Calculated properties

- C interstitial at the asymmetric 86° (8 -9 1 5)/(4 -3 -1 -15) grain boundary in hcp Ru, site at rank 80 of 84 in descending stability according to a machine-learned interatomic potential, solute atoms per area 0.97 nm⁻²: DFT-PBEsol (remark: not checked against measurements) E_seg relative to the most stable site in bulk Ru (negative if bound) 0.95 eV